Calculations on a C_O-Ta_Hf pair in monoclinic hafnium dioxide (space group P2₁/c) (charge -2, spin 1/2, on the O site with 4 Hf at a mean 2.20 Å, about C1 symmetry, nucleus: Hf with 6 O at 2.06 to 2.27 Å and 1 C at 2.19 Å, 3.42 Å from the atom with the most spin) with r2SCAN on HSE06 geometries (remark: hardly checked against measurements for such a metal; the isotropic part lacks core polarization) yield an isotropic ¹⁷⁷Hf hyperfine coupling a of 5.57 MHz and an axial ¹⁷⁷Hf hyperfine coupling b (A∥ = a + 2b) of -0.90 MHz.